Compound & Symmetry & Case & Functional & Result \\
\hline
(110)-oriented Fe₃AlSi₂ surface & #123 & slab thickness = 7.8 Å & DFT-r2SCAN & mean distance to the closest neighbouring atom 2.348 Å; extent of the slab's atomic coordinates along the surface normal 6.124 Å; closest atom–atom distance 2.309 Å \\
(0001)-oriented Pt₂AgTe₃ surface & #164 & slab thickness = 10.3 Å & DFT-r2SCAN & mean distance to the closest neighbouring atom 2.660 Å; extent of the slab's atomic coordinates along the surface normal 8.223 Å; closest atom–atom distance 2.622 Å \\
YCo4Sn2Ge4 & I-42m & (100) surface, 9.8 Å film & DFT-r2SCAN & mean distance to the closest neighbouring atom 2.383 Å; extent of the slab's atomic coordinates along the surface normal 8.809 Å; closest atom–atom distance 2.249 Å \\
(10-10)-oriented ZrCuAl surface & #189 & slab thickness = 5.7 Å & DFT-r2SCAN & mean distance to the closest neighbouring atom 2.531 Å; extent of the slab's atomic coordinates along the surface normal 4.316 Å; closest atom–atom distance 2.481 Å \\
(110)-oriented Cu₄Al surface & #87 & slab thickness = 12.2 Å & DFT-r2SCAN & mean distance to the closest neighbouring atom 2.497 Å; extent of the slab's atomic coordinates along the surface normal 11.07 Å; closest atom–atom distance 2.458 Å \\
(100)-oriented V₃Ga₂ surface & #127 & slab thickness = 9.8 Å & DFT-r2SCAN & mean distance to the closest neighbouring atom 2.502 Å; extent of the slab's atomic coordinates along the surface normal 9.006 Å; closest atom–atom distance 2.462 Å \\
(11-20)-oriented ScInAl surface & #187 & slab thickness = 11.6 Å & DFT-r2SCAN & mean distance to the closest neighbouring atom 2.846 Å; extent of the slab's atomic coordinates along the surface normal 9.836 Å; closest atom–atom distance 2.688 Å \\
Hf2ZnIn & - & (110) film, about 8 Å thick, with Al for the outermost In & DFT-PBEsol & mean distance to the closest neighbouring atom 2.834 Å; distance between the outermost atomic planes 6.273 Å; nearest-neighbour separation between a substitutional atom and the host film 2.910 Å \\
(010)-oriented Ba₂GeNAs surface & #11 & slab thickness = 6.3 Å & DFT-HSE06 & mean distance to the closest neighbouring atom 2.303 Å; extent of the slab's atomic coordinates along the surface normal 4.813 Å; closest atom–atom distance 1.727 Å \\
(11-20)-oriented Cd₄ZnSe₂Te₃ surface & #160 & slab thickness = 6.6 Å & DFT-r2SCAN & mean distance to the closest neighbouring atom 2.627 Å; extent of the slab's atomic coordinates along the surface normal 5.120 Å; closest atom–atom distance 2.382 Å \\
RbBeF3 & P212121 & (001) surface, 6.3 Å film & DFT-HSE06 & mean distance to the closest neighbouring atom 1.789 Å; extent of the slab's atomic coordinates along the surface normal 3.911 Å; closest atom–atom distance 1.502 Å \\
Hf₃S₂SeTe₃ & #157 & two-dimensional structure, number of layers: 2 & r2SCAN+D3(BJ) & mean distance to the closest neighbouring atom 2.666 Å; distance between the outermost atomic planes 9.780 Å; mean interlayer spacing ⟨d⟩ 6.458 Å \\
CsAgCdTe2 & I-4m2 & (100) surface, 9.1 Å film & DFT-r2SCAN & mean distance to the closest neighbouring atom 3.009 Å; extent of the slab's atomic coordinates along the surface normal 10.11 Å; closest atom–atom distance 2.709 Å \\
Hf₅Se₆Te₄ & #8 & two-dimensional structure, layer count 1 & r2SCAN+D3(BJ) & mean distance to the closest neighbouring atom 2.720 Å; distance between the outermost atomic planes 3.874 Å; lattice parameter a 3.853 Å; cell length b 33.24 Å \\
(001)-oriented YRu₄Sn₆ surface & #121 & slab thickness = 14.7 Å & DFT-r2SCAN & mean distance to the closest neighbouring atom 2.669 Å; extent of the slab's atomic coordinates along the surface normal 13.81 Å; closest atom–atom distance 2.568 Å \\
(111)-oriented WMo surface & #227 & slab thickness = 10.9 Å & DFT-r2SCAN & mean distance to the closest neighbouring atom 2.600 Å; extent of the slab's atomic coordinates along the surface normal 9.492 Å; closest atom–atom distance 2.474 Å \\
TaRuO4 & I41md & (110) surface, 4.8 Å film & DFT-r2SCAN & mean distance to the closest neighbouring atom 1.881 Å; extent of the slab's atomic coordinates along the surface normal 4.646 Å; closest atom–atom distance 1.833 Å \\
Mg4Sc3Ag & P4/mmm & (110) surface, 7.4 Å film & DFT-r2SCAN & mean distance to the closest neighbouring atom 2.965 Å; extent of the slab's atomic coordinates along the surface normal 5.064 Å; closest atom–atom distance 2.791 Å \\
(100)-oriented YZn₂Ga₂ surface & #129 & slab thickness = 6.1 Å & DFT-r2SCAN & mean distance to the closest neighbouring atom 2.585 Å; extent of the slab's atomic coordinates along the surface normal 4.936 Å; closest atom–atom distance 2.374 Å \\
(110)-oriented MnP-type NiGe surface & - & slab thickness = 8.7 Å & DFT-PBEsol & mean distance to the closest neighbouring atom 2.288 Å; extent of the slab's atomic coordinates along the surface normal 7.845 Å; closest atom–atom distance 2.237 Å \\
SrCa4O5 & C2/m & (010) surface, 6.8 Å film & DFT-HSE06 & mean distance to the closest neighbouring atom 2.240 Å; extent of the slab's atomic coordinates along the surface normal 5.330 Å; closest atom–atom distance 2.205 Å \\
YCu4Zn2 & I4/mmm & (100) surface, 9.5 Å film & DFT-r2SCAN & mean distance to the closest neighbouring atom 2.473 Å; extent of the slab's atomic coordinates along the surface normal 8.613 Å; closest atom–atom distance 2.369 Å \\
SnGeSTe & #6 & two-dimensional structure, number of layers: 2 & r2SCAN+rVV10 & mean distance to the closest neighbouring atom 2.633 Å; distance between the outermost atomic planes 19.81 Å; mean interlayer spacing ⟨d⟩ 11.24 Å \\
(001)-oriented BaTiS₄ surface & #15 & slab thickness = 11.1 Å & DFT-PBEsol & mean distance to the closest neighbouring atom 2.309 Å; extent of the slab's atomic coordinates along the surface normal 10.26 Å; closest atom–atom distance 2.073 Å \\